Simulation summary

Pb2Te3 (space group C2/c, #15); r²SCAN+rVV10; shear modulus μ 13.8 GPa; modulus of elasticity in tension 36.1 GPa; Poisson's ratio 0.31; ρ 7.78 g/cc; bulk modulus 30.2 GPa; A_U 2.1
Ho-124 (Ba2Cu4HoO8); r²SCAN; shear modulus μ 51.0 GPa; modulus of elasticity in tension 134 GPa; Poisson's ratio 0.31; ρ 6.81 g/cc; bulk modulus 112 GPa; A_U 2.0; vs measured: density 6.7 g/cm³
BaSn3 (space group P63/mmc, #194); r²SCAN; shear modulus μ 15.6 GPa; modulus of elasticity in tension 40.4 GPa; Poisson's ratio 0.30; ρ 6.34 g/cc; bulk modulus 32.9 GPa; A_U 0.06
KAgSe (space group P4/nmm); r²SCAN+rVV10; shear modulus μ 15.2 GPa; modulus of elasticity in tension 39.7 GPa; Poisson's ratio 0.31; ρ 4.93 g/cc; bulk modulus 34.0 GPa; A_U 0.34; vs measured: density 4.84 g/cm³ (PbFCl type, X-ray density, X-ray diffraction)
Au2PtIn (space group P4/mmm); r²SCAN; shear modulus μ 14.2 GPa; modulus of elasticity in tension 41.3 GPa; Poisson's ratio 0.46; ρ 16.7 g/cc; bulk modulus 159 GPa; A_U 1.9
Sr2BiAlO6 (space group P21/c); r²SCAN; shear modulus μ 76.4 GPa; modulus of elasticity in tension 197 GPa; Poisson's ratio 0.29; ρ 6.72 g/cc; bulk modulus 153 GPa; A_U 0.40
AsS2Sc3 (space group Immm, #71); r²SCAN; shear modulus μ 62.3 GPa; modulus of elasticity in tension 155 GPa; Poisson's ratio 0.24; ρ 4.07 g/cc; bulk modulus 99.6 GPa; A_U 0.75
HfZn2Ge2 (space group Cmcm); r²SCAN; shear modulus μ 44.4 GPa; modulus of elasticity in tension 118 GPa; Poisson's ratio 0.32; ρ 9.25 g/cc; bulk modulus 110 GPa; A_U 1.2
P5TeY6 (space group C2/m, #12); r²SCAN; shear modulus μ 60.4 GPa; modulus of elasticity in tension 147 GPa; Poisson's ratio 0.22; ρ 4.72 g/cc; bulk modulus 86.1 GPa; A_U 0.46
CaFe2Ge2 (space group C2/m); r²SCAN; shear modulus μ 54.9 GPa; modulus of elasticity in tension 135 GPa; Poisson's ratio 0.23; ρ 5.75 g/cc; bulk modulus 81.5 GPa; A_U 0.18
Al8La3Mg3 (space group Immm, #71); r²SCAN; shear modulus μ 42.8 GPa; modulus of elasticity in tension 105 GPa; Poisson's ratio 0.22; ρ 3.72 g/cc; bulk modulus 63.0 GPa; A_U 0.79
Ge2MnNiY (space group I-4m2, #119); r²SCAN; shear modulus μ 56.8 GPa; modulus of elasticity in tension 146 GPa; Poisson's ratio 0.28; ρ 6.83 g/cc; bulk modulus 111 GPa; A_U 0.05
Co3NiY2 (space group R-3m, #166); r²SCAN; shear modulus μ 45.7 GPa; modulus of elasticity in tension 121 GPa; Poisson's ratio 0.32; ρ 7.38 g/cc; bulk modulus 110 GPa; A_U 0.40
La5Ru (space group C2/m, #12); r²SCAN; shear modulus μ 14.5 GPa; modulus of elasticity in tension 36.3 GPa; Poisson's ratio 0.25; ρ 6.64 g/cc; bulk modulus 22.3 GPa; A_U 2.0
Ta2CrB6 (space group P6/mmm); r²SCAN; shear modulus μ 210 GPa; modulus of elasticity in tension 502 GPa; Poisson's ratio 0.19; ρ 10.1 g/cc; bulk modulus 268 GPa; A_U 0.35
Mg2Pd4SnSb (space group R-3m); r²SCAN; shear modulus μ 35.1 GPa; modulus of elasticity in tension 95.9 GPa; Poisson's ratio 0.37; ρ 8.79 g/cc; bulk modulus 119 GPa; A_U 2.6